[HSE03] orthorhombic ZrTi2N (Cmmm): calculated band gap E_g = 0.00 eV